First-principles data

A neutral hafnium-on-zirconium antisite defect (HfZr) (site 2 of 2) in hexagonal HfZr3N4 (P-6m2) (vs. pure elements, 32 atoms/cell) was studied in PBEsol, where its ΔE_f equals 0.06 eV. the NiAs-type NiPo(10-10) surface (film thickness 10.8 Å) was studied in PET-MAD-S 1.6 (machine-learned potential), where its surface formation energy equals 0.59 J/m². Within HSE06, orthorhombic ZnGePAs (I2_12_12_1) is found to have a ΔE_f of -0.25 eV per atom. Within PBEsol+DMFT, Cr substituting for Mg in zinc-blende MgSe (F-43m) (1 in 27) is found to have a largest screened d-shell local moment in the paramagnetic phase of 3.918 Bohr magnetons and a largest instantaneous d-electron local moment of 3.972 Bohr magnetons. The (001) surface of SrPd4Si2 (P42/mnm) (9.4 Å film) was studied in r²SCAN, where its E_vac − E_F equals 3.66 eV. A bismuth-on-tellurium substitution (BiTe) (next to 1 Au and 2 Sb) in monoclinic BaAuSbTe3 (P2_1/m) (1 out of 12) was studied in mBEEF, where its substitution energy E_sub equals 0.80 eV. A neutral lanthanum vacancy (VLa) in tetragonal LaNb2Al4 (I4/mmm) (vs. pure elements, 28 atoms/cell) was studied in PBEsol, where its ΔE_f equals 2.82 eV. A neutral aluminum-on-niobium antisite defect (AlNb) in hexagonal Nb2NiAl3 (P6_3/mmc) (36-atom simulation cell) was studied in HSE06, where its mean density of states in a window of roughly ±0.4 eV centred on E_F equals 0.357 states/eV per atom. Within PBEsol, the orthorhombic TiRu3P2(010) surface (Pmc2_1) (film thickness 6.8 Å) is found to have a calculated band gap E_g of 0.00 eV. Within LDA, the (11-20) surface of CoPtNi3 (R3m) (7.7 Å film) (remark: doubtful: it includes the strain energy of another functional's geometry) is found to have a surface formation energy of 2.93 J/m². Within PBEsol, monoclinic CaH2PbO2Br2 (Cm) is found to have an electron band mass of 0.51 m0. Within r²SCAN, PdNi2B (Cmcm) is found to have a density of 9.489 g/cm³, an avg. NN distance r_NN of 2.089 Å, a cell length a of 2.962 Å, a b of 8.319 Å, a cell parameter along the c axis of 6.665 Å and a mean Pd–neighbor distance (15 nearest neighbors) of 2.625 Å. Within BLYP, monoclinic Y2C3N6 (C2/m) is found to have a volume of 13.5 Å3/atom. The neutral lithium interstitial (Li_i) in trigonal RbNaIrF6 (P312) (27-atom simulation cell) was studied in r²SCAN+D3(BJ), where its total magnetic moment per cell equals 2 Bohr magnetons and its largest on-site spin moment equals 0.404 Bohr magnetons. Within LDA, a 2D sheet of monoclinic HfCrS2Te2 (P2/m) (2-layer) is found to have a mean density of states in a window of roughly ±0.2 eV centred on E_F of 0.415 states/eV per atom, a spin polarisation near the Fermi level of 52.04 % and a largest on-site spin moment of 2.374 Bohr magnetons. Within PBEsol, Re substituting for Zn in chalcopyrite ZnGeAs2 (I-42d) (1 in 8) is found to have a substitution energy E_sub of 2.64 eV.